DFT results

## In2Ga2As3Sb (Cmm2)
r²SCAN results
V/N: 27 Å³/atom

## MgCaO2 (R-3m), -1.6% biaxial strain parallel to (0001)
GGA-PBEsol results
remark: without LO-TO splitting
highest phonon wavenumber at q = 0 (without LO–TO splitting): 526 1/cm

## SrCa2PbTe3Se (Pm)
GGA-PBEsol results
E_f: -1.4 eV atom⁻¹

## TaZr2Si3C6 (P3m1)
vdW-DF2 results
remark: doubtful: the average over energy may be far from the value at the Fermi level itself, and can even change the other way
density of electronic states g(E) within roughly 0.4 eV on either side of the Fermi level: 0.226 states/eV per atom

## Ti3C2N (P-3m1), cell parameters taken from Zr3C2N
r²SCAN results
mean nearest-neighbor separation: 2.308 Å
mean Ti-site bond distance (CN = 6): 2.338 Å

## NaLuO2 (P63/mmc)
GGA-PBEsol results
E_f: -2.9 eV atom⁻¹

## RhPdCuAl (F-43m), at 12 GPa
r²SCAN results
remark: without LO-TO splitting
highest phonon wavenumber at q = 0 (without LO–TO splitting): 319 1/cm

## Zr3Ru (Immm)
r²SCAN results
a: 3.336 Å
b-axis length: 4.905 Å
unit-cell edge length c: 9.828 Å
ρ: 7.739 g/cc
mean nearest-neighbor separation: 2.798 Å

## Zr2S3Te (P3m1)
vdW-DF-C09 results
lowest zone-center optical phonon frequency (negative if imaginary): 38.01 1/cm

## SrBi2HfO6 (R3)
GGA-PBEsol results
remark: doubtful
reciprocal of the direction-averaged inverse hole effective mass: 2.596 mₑ

## CoBiS (Pmn21), +1.5% biaxial strain parallel to (010)
SevenNet-l3i5 (machine-learned potential) results
remark: without LO-TO splitting
highest phonon wavenumber at q = 0 (without LO–TO splitting): 266 1/cm

## BeZn2CdSe4 (P-42m), cell parameters taken from BeZn2CdS4
HSEsol results
calculated band gap Eg: 2.9 eV